DFT results

Crystal & Space group & Case & Method & Result \\
\hline
NaCrSe2 & R3m & (11-20) surface, 3.7 Å film & r2SCAN+SOC & maximum site-projected spin moment 3.222 μB; magnitude of the largest atomic orbital magnetic moment 0.005 μB \\
hexagonal Zr$_5$Pb$_3$ & No. 193 & - & r2SCAN+SOC & mean density of states in a window of roughly ±0.4 eV centred on E$_F$ 0.650 states/eV per atom \\
trigonal Co$_2$AlSi$_2$ & No. 164 & - & optB88-vdW & mean density of states in a window of roughly ±0.4 eV centred on E$_F$ 0.326 states/eV per atom \\
tetragonal KMgCl$_3$ & No. 127 & neutral vacant chlorine site (4-fold site), 40-atom cell, from the pure elements & MACE-MPA-0+D3(BJ) (machine-learned potential) & E$_f$ 3.28 eV \\